Simulation summary

| Formula | Space group | Theory | Result |
|---|---|---|---|
| Ca2TiPd3As4 | P-4m2 | r2SCAN | mean Bader charge (Ca) 1.45 e; mean Bader charge (Ti) 1.40 e; mean Bader charge (Pd) -0.57 e; mean Bader charge (As) -0.65 e |
| In3La4Mg | I4/mmm | r2SCAN | mean Bader charge (La) 1.11 e; mean Bader charge (Mg) -0.19 e; mean Bader charge (In) -1.41 e |
| C14H13CuN3OS | P-1 | r2SCAN+rVV10 | mean Bader charge (N) -1.28 e; mean Bader charge (H) 0.10 e; mean Bader charge (Cu) 1.14 e; mean Bader charge (C) 0.17 e; mean Bader charge (O) -1.20 e; mean Bader charge (S) 0.21 e |
| MgZn2Br6·6H2O | Immm | r2SCAN+rVV10 | mean Bader charge (Mg) 1.79 e; mean Bader charge (Zn) 1.04 e; mean Bader charge (O) -1.27 e; mean Bader charge (H) 0.61 e; mean Bader charge (Br) -0.59 e |
| CFe3Ga | R-3m | r2SCAN | mean Bader charge (Fe) 0.50 e; mean Bader charge (Ga) -0.04 e; mean Bader charge (C) -1.45 e |
| CaMgZn10 | Pmmm | r2SCAN | mean Bader charge (Ca) 1.36 e; mean Bader charge (Mg) 1.56 e; mean Bader charge (Zn) -0.29 e |
| CuGa3La4 | P4/mmm | r2SCAN | mean Bader charge (La) 1.19 e; mean Bader charge (Cu) -1.12 e; mean Bader charge (Ga) -1.22 e |
| ordered FeGe0.5Si0.5 | P4/mmm | r2SCAN | mean Bader charge (Fe) -0.29 e; mean Bader charge (Ge) 0.13 e; mean Bader charge (Si) 0.45 e |
| Au2NaRbSe2 | Amm2 | r2SCAN+rVV10 | mean Bader charge (Rb) 0.80 e; mean Bader charge (Na) 0.87 e; mean Bader charge (Au) -0.17 e; mean Bader charge (Se) -0.66 e |
| Cu4Ga4La3 | Immm | r2SCAN | mean Bader charge (La) 1.50 e; mean Bader charge (Cu) -0.56 e; mean Bader charge (Ga) -0.57 e |
| Ga2PtRu | P4/mmm | r2SCAN | mean Bader charge (Ru) -0.46 e; mean Bader charge (Pt) -0.99 e; mean Bader charge (Ga) 0.73 e |
| F9NpRb5 | Cmc21 | r2SCAN+U | mean Bader charge (Rb) 0.90 e; mean Bader charge (Np) 2.82 e; mean Bader charge (F) -0.81 e |